Calculations on TiZr₂ in P6/mmm with DFT-PBEsol yield an average DOS within approximately ±0.2 eV of the Fermi level of 1.079 states/eV per atom and an average electron speed at the Fermi level of 2.849 10⁵ m/s.

Calculations on TaZr₂Ge₆ in C222 with DFT-PBEsol yield an average DOS within approximately ±0.2 eV of the Fermi level of 0.304 states/eV per atom, a GH of 104.7 GPa, a Hill-averaged Young's modulus of 250.5 GPa, a Hill-averaged Poisson ratio of 0.197, an aggregate compressional wave velocity VP of 5.645 km/s and a transverse sound velocity vt of the polycrystalline aggregate of 3.469 km/s.

Calculations on Sn₂Pb₂CGe₃ in Pmm2 with HISS yield an average DOS within approximately ±0.2 eV of the Fermi level of 0.079 states/eV per atom.

Calculations on Hf₂NbAlC₄ in Pmmm (on the lattice of Hf2ZrAlC4) with DFT (LDA) yield an average DOS within approximately ±0.2 eV of the Fermi level of 0.143 states/eV per atom.

Calculations on BaMgAg in P4/nmm with v2-sregTM (remark: doubtful: the average over energy may be far from the value at the Fermi level itself, and can even change the other way) yield an average DOS within approximately ±0.2 eV of the Fermi level of 0.832 states/eV per atom.

Calculations on TiTaNb₂ in Pmmm with hybrid DFT (HSE06) yield an average DOS within approximately ±0.2 eV of the Fermi level of 1.310 states/eV per atom, an average electron speed at the Fermi level of 4.764 10⁵ m/s, a GH of 41.76 GPa, a Hill-averaged Young's modulus of 115.8 GPa, a Hill-averaged Poisson ratio of 0.386 and an aggregate compressional wave velocity VP of 4.811 km/s.

Calculations on Ti₂Rh in I4/mmm with DFT (r2SCAN) yield an average DOS within approximately ±0.2 eV of the Fermi level of 0.423 states/eV per atom, an average electron speed at the Fermi level of 4.427 10⁵ m/s, a free-carrier plasma energy averaged over all directions of 4.001 eV, an ωp (basal plane) of 4.335 eV, a Drude plasma energy ħω_p along the c axis of 3.230 eV and a product of resistivity and electron mean free path, averaged over directions of 15.01 10⁻¹⁶ Ω m².

Calculations on SrCa₂Al in P4/mmm with DFT (r2SCAN) yield an average DOS within approximately ±0.2 eV of the Fermi level of 0.816 states/eV per atom, an average electron speed at the Fermi level of 4.515 10⁵ m/s, a free-carrier plasma energy averaged over all directions of 4.001 eV, an ωp (basal plane) of 3.807 eV, a Drude plasma energy ħω_p along the c axis of 4.364 eV and a product of resistivity and electron mean free path, averaged over directions of 16.79 10⁻¹⁶ Ω m².

With DFT (r2SCAN), we obtain for IrRhZnAl in F4̄3m (-2.4% biaxial strain in the (110) plane) an average DOS within approximately ±0.2 eV of the Fermi level of 0.229 states/eV per atom, an average electron speed at the Fermi level of 9.821 10⁵ m/s, a strain-induced change in total energy of 22.46 meV atom⁻¹ and an average in-plane stress (tensile positive) of -11.87 GPa.

With AM05, we obtain for B2 ScZn in Pm-3m an average DOS within approximately ±0.2 eV of the Fermi level of 0.957 states/eV per atom and an average electron speed at the Fermi level of 3.376 10⁵ m/s.

With r2SCAN+rVV10, we obtain for Ru₃IrGeSi₃ in R3 an average DOS within approximately ±0.2 eV of the Fermi level of 0.589 states/eV per atom.

With HISS, we obtain for Ag₄SrSb₂ in R3̄m (on the lattice of Ag4SrAs2) an average DOS within approximately ±0.2 eV of the Fermi level of 0.119 states/eV per atom.

With WC, we obtain for Rh₅Al₃ in Cmmm an average DOS within approximately ±0.2 eV of the Fermi level of 0.651 states/eV per atom.

Calculations on TaMo4 in R-3m with rVV10 yield an average DOS within approximately ±0.2 eV of the Fermi level of 0.479 states/eV per atom.

With DFT (r2SCAN), we obtain for PtCu in P4/mmm (on the lattice of PtPd) an average DOS within approximately ±0.2 eV of the Fermi level of 0.915 states/eV per atom, an average electron speed at the Fermi level of 3.990 10⁵ m/s, a free-carrier plasma energy averaged over all directions of 6.377 eV, an ωp (basal plane) of 6.927 eV, a Drude plasma energy ħω_p along the c axis of 5.104 eV and a product of resistivity and electron mean free path, averaged over directions of 8.096 10⁻¹⁶ Ω m².

Calculations on VRh₃ in P6₃/mmc with DFT (r2SCAN) yield an average DOS within approximately ±0.2 eV of the Fermi level of 0.587 states/eV per atom.